Simulation summary

scission of a ring bond in cyclo[CCCHCHCHCH]*, yielding CCHCHCHCHC*, on Ru(101̄1) by harmonic transition-state theory on rev-vdW-DF2 (remark: this method missed its lab check on barriers) → log10 of the forward rate constant in s⁻¹ (200 °C) 0.5, log10 of the forward rate constant in s⁻¹ (300 °C) 2.8, log10 of the forward rate constant in s⁻¹ (400 °C) 4.4, log10 of the backward rate constant in s⁻¹ (300 °C) -3.6